Cl on O's site next to La on Zr's site in monoclinic ZrO2 (space group P21/c) (charge +1, spin 1/2, on the O site with 3 Zr at a mean 2.09 Å, about C1 symmetry, nucleus: Zr with 7 O at 2.06 to 2.26 Å, 2.26 Å from the atom with the most spin) was studied in DD-PBE0 on HSE06 geometries (remark: this charge is never the stable one), where its CQ(⁹¹Zr) equals -32.3 MHz and its Voronoi atomic spin population ρ equals -0.006 electrons. a ferroelectric Pca2_1 ZrO2(001) film sandwiched between Ti-terminated TiN(111) electrodes under short-circuit conditions (8 cation planes thick, rock-salt TiN strained to fit the film, abrupt single-domain model, polarization counted from cubic fluorite, with 1/2 O removed and 1/2 N added for each outermost cation at its top interface, polarized away from the top interface, at the interface that the polarization points away from) was studied in r²SCAN+rVV10 (remark: not checked against measurements), where its areal number density of film N to electrode Ti contacts equals 11.3 per nm², its length of the shortest contact between nitrogen in the film and titanium in the electrode equals 2.07 angstrom, its average N(film)–Ti(electrode) contact distance equals 2.12 angstrom, its areal number density of film O to electrode Ti contacts equals 11.3 per nm², its length of the shortest contact between oxygen in the film and titanium in the electrode equals 2.09 angstrom and its average O(film)–Ti(electrode) contact distance equals 2.14 angstrom. The band of the rock of CH3 bonded to N (mixed with the rock of CH3 bonded to C; the lower in wavenumber of 2 such; 6 modes per cell) at the reacting site after the step N-H* + Hf(NEtMe)4 → N-Hf(NEtMe)3* + HNEtMe on Si(100)-(2×1) surface made up of H–Si–Si–NH2 dimers with all NH2 groups on one side of the row (1.2 nm² supercell) was studied in PBEsol (remark: not checked against measurements; the product may have lower forms), where its IR band intensity per simulation cell (electric field along the surface normal) equals 2.2 km/mol. Within r²SCAN on r²SCAN+rVV10 geometries, the reaction Si-O + CH3OH → Si-OCH3 + H-O of one molecule with one Si-O bond in amorphous carbon-doped silicon oxide (SiCOH) with a methyl/Si molar ratio of one third (represented by Si30C10O55H30) (attack on the Si of an SiO4 unit at one 1.63 Å bond chosen for a low saddle point, leaving O shared by 2 Si with a bridging angle of 126°) (remark: the same calculation in r2SCAN+rVV10 missed its lab check on reaction energies; the glass is a bond-switching model) is found to have a ΔE_rxn (vs. free molecule + empty glass, negative = favourable) of -0.05 eV.